Calculated properties

Crystal; Symmetry; Theory; Phonon-limited resistivity at 300 K [μΩ cm]; experimental value
SnSc4CN2; P3m1; PBEsol; 28.6; -
PtLi2P; R3m; PBEsol; 19.3; -
D022-Ga3Ti; -; PBEsol; 11.7; -
NiCoSiP; Pmc21; r²SCAN; 19.8; -
L10 TiGa; P4/mmm; r²SCAN; 14.9; -
KBaAu2Sb2; P-3m1; r²SCAN; 22.0; -
SnSc2C MAX phase; -; r²SCAN; 35.4; -
RhNb; P4/mmm; PBEsol; 13.8; -
Pt2Ca2Li; Immm; r²SCAN; 7.9; -
CuLuGe; P63mc; PBEsol; 22.2; -
Al2ZnIrRh2; P4/mmm; r²SCAN; 3.1; -
InPtTh; P-62m; PBEsol; 46.2; -
Ga2Zn2La; I4/mmm; PBEsol; 16.1; -
NiYPO; P4/nmm; PBEsol; 28.8; -
MoNbGe4; P4/mmm; r²SCAN; 22.9; -
Au3AgSc; Cm; r²SCAN; 11.2; -
NbTc; Pm-3m; r²SCAN; 4.2; -
Pd2IrLi3; P-6m2; r²SCAN; 5.7; -
V2CAs; P63/mmc; r²SCAN; 29.2; resistivity = 130 μΩ cm (300 K)
MgIr4GaAl2; P4/mmm; PBEsol; 2.1; -
Ce3BC3; P4/mmm; PBEsol; 22.1; -
YCu3Ga2; Cmmm; r²SCAN; 12.3; -
Rb6CdP; P3m1; r²SCAN; 8.0; -
TiSb2; I4/mcm; PBEsol; 44.0; -